Computed values

Crystal & Space group & Case & Functional & Result \\
\hline
ScAl7N8 & Cm & C(i), ordered alloy & r2SCAN & distance from the C atom to its nearest neighbour, N (charge +4) 1.37 Å; distance from the C atom to its nearest neighbour, N (charge +3) 1.43 Å; distance from the C atom to its nearest neighbour, N (charge +2) 1.52 Å; distance from the C atom to its nearest neighbour, N (charge 0) 1.34 Å; distance from the C atom to its nearest neighbour, N (charge -1) 1.40 Å; distance from the C atom to its nearest neighbour, N (charge -2) 1.48 Å \\
beta-silicon nitride & - & C(Si) & DD-RSH-CAM & distance from the C atom to its nearest neighbour, N (charge -2) 1.50 Å; displacement of the C atom from the lattice site (charge -2) 0.92 Å \\